Computed values

attack of H₂O₂ on the Si-N bond of the silicon nitride model cluster SiF₃-N(SiH₃)₂ in aqueous solution, cleaving it with the O-O bond of H₂O₂ preserved, with 3 extra explicit water molecules and 1 M etchant, via an associative route by LC-ωPBE-D3(BJ)/SMD//B3LYP-D4 (remark: this method missed its lab check; the change with temperature is unreliable; ωB97M-V's Si-N barriers are far below those from measured etch rates) → log10 of the per-bond transition state theory rate in s⁻¹ at 80 °C in 1 M etchant 4.0
the aqueous cleavage of the In-O bond of In(OH)F(H2O)-OIn(OH)2(H2O) (a cluster model of In2O3) by water, 3 further explicit waters, in pure water, hydrolysis by ωB97M-V/C-PCM//B3LYP-D4 (remark: this method missed its lab check; the change with temperature is unreliable; the metal has fewer neighbors than in many solids, so may react far more easily than its film; the metal may hold too few waters; ωB97M-V's barriers on metals are below measured ones; forms with a further bridge, which can be much lower, were left out) → log10 of the Eyring rate constant per bond (s⁻¹) in pure water at 80 °C 6.9, log10 of the Eyring rate constant per bond (s⁻¹) in pure water at 160 °C 7.9
H₃O⁺-assisted cleavage of the Si-H bond of SiH₃-H by HF in aqueous solution, microsolvated by 3 additional H2O, c(preassociated etchant) = 1 mol/L, direct path without an adduct by ωB97M-V/C-PCM//B3LYP-D4 (remark: this method missed its lab check; the change with temperature is unreliable) → log10 k (Eyring, per bond, k in s⁻¹, 80 °C, 1 M preassociated etchant) -4.6
HF attack on a Ti(OH)₃-OTi(OH)₃ cluster representing TiO₂ with Ti–O bond rupture in aqueous medium, 1 further explicit water, etchant at 1 M, pathway in which the metal is attacked first by the new group by r2SCAN-D4/SMD//B3LYP-D4 (remark: this method missed its lab check; the change with temperature is unreliable; the metal has fewer neighbors than in many solids, so may react far more easily than its film; the metal may hold too few waters; ωB97M-V's barriers on metals are below measured ones; forms with a further bridge, which can be much lower, were left out) → log10 of the per-bond transition state theory rate in s⁻¹ at 80 °C in 1 M etchant 3.2
oxidation of the Ge-Ge bond in the GeH₂(GeH₃)-GeH₃ cluster (a model for germanium) by H₂O₂ in the presence of F⁻ in aqueous medium, concerted oxidation pathway, 3 extra explicit waters, 1 mol L⁻¹ pre-associated etchant by r2SCAN-D4/SMD//B3LYP-D4 (remark: this method missed its lab check; the change with temperature is unreliable; another saddle is lower in this method; ωB97M-V's barriers for Ge and SiGe are far above those from measured etch rates) → log10 k (Eyring, per bond, k in s⁻¹, 80 °C, 1 M preassociated etchant) -7.4
aqueous cleavage of the Ti-N bond of Ti(OH)3-NHTi(OH)3 (a cluster model of the oxidised surface of a nitride of Ti) by water (helped by NH3), explicit solvation by 3 extra waters, 1 molar etchant, hydrolytic mechanism by ωB97M-V/C-PCM//B3LYP-D4 (remark: this method missed its lab check; the change with temperature is unreliable; the metal has fewer neighbors than in many solids, so may react far more easily than its film; the metal may hold too few waters; ωB97M-V's barriers on metals are below measured ones; forms with a further bridge, which can be much lower, were left out) → log10 of the per-bond transition state theory rate in s⁻¹ at 80 °C in 1 M etchant 12.1
cleavage of the Hf-O bond in HfF₃-OSi(OH)₃ (a model cluster for Hf silicate) by aqueous HF, 3 additional explicit waters, etchant concentration 1 mol/L, via initial coordination of the entering group to the metal by ωB97M-V/C-PCM//B3LYP-D4 (remark: this method missed its lab check; the change with temperature is unreliable; the metal has fewer neighbors than in many solids, so may react far more easily than its film; the metal may hold too few waters; ωB97M-V's barriers on metals are below measured ones; forms with a further bridge, which can be much lower, were left out) → log10 of the per-bond transition state theory rate in s⁻¹ at 80 °C in 1 M etchant 9.4
the aqueous cleavage of the Si-O bond of Si(NH2)(OH)2-OSiH3 (a cluster model of silicon oxynitride) by H2PO4⁻, 3 further explicit waters, etchant at 1 mol/L, associative path by PBE0-D3(BJ)/SMD//B3LYP-D4 (remark: this method missed its lab check; the change with temperature is unreliable; probably overstates the barrier, as another protonated group would leave first) → log10 of the per-bond transition state theory rate in s⁻¹ at 80 °C in 1 M etchant 2.0, log10 of the per-bond transition state theory rate in s⁻¹ at 160 °C in 1 M etchant 3.9
the aqueous oxidation of the Ge-H bond of GeH2(SiH3)-H (a cluster model of SiGe) by H2O2 with HF, 3 further explicit waters, etchant at 1 mol/L, its parts already together, one-step oxidation by PBE0-D3(BJ)/SMD//B3LYP-D4 (remark: this method missed its lab check; the change with temperature is unreliable; B3LYP-D4 and ωB97M-V disagree, so the saddle may be misplaced; ωB97M-V's barriers for Ge and SiGe are far above those from measured etch rates) → log10 k (Eyring, per bond, k in s⁻¹, 80 °C, 1 M preassociated etchant) -6.3
oxidation of the Si-Si bond in the silicon cluster model Si(OH)₃-SiH(SiH₃)₂ by H₂O₂ in aqueous solution, stepwise oxidation mechanism, 3 additional explicit waters, etchant concentration 1 mol/L by r2SCAN-D4/SMD//B3LYP-D4 (remark: this method missed its lab check; the change with temperature is unreliable) → log10 of the per-bond transition state theory rate in s⁻¹ at 80 °C in 1 M etchant 2.0
the aqueous cleavage of the Si-N bond of SiF3-N(CH3)SiH3 (a cluster model of SiCN) by water (helped by H3PO4), 3 further explicit waters, etchant at 1 mol/L, associative path by PBE0-D3(BJ)/SMD//B3LYP-D4 (remark: this method missed its lab check; the change with temperature is unreliable; ωB97M-V's Si-N barriers are far below those from measured etch rates) → log10 of the per-bond transition state theory rate in s⁻¹ at 80 °C in 1 M etchant 5.7, log10 of the per-bond transition state theory rate in s⁻¹ at 160 °C in 1 M etchant 5.4
oxidation of the Ge-Ge bond in the Ge(GeH₃)₃-GeH₃ cluster (a model for germanium) by H₂O₂ in the presence of F⁻ in aqueous medium, concerted oxidation pathway, 3 extra explicit waters, 1 mol L⁻¹ pre-associated etchant by LC-ωPBE-D3(BJ)/SMD//B3LYP-D4 (remark: this method missed its lab check; the change with temperature is unreliable; ωB97M-V's barriers for Ge and SiGe are far above those from measured etch rates) → log10 k (Eyring, per bond, k in s⁻¹, 80 °C, 1 M preassociated etchant) -16.2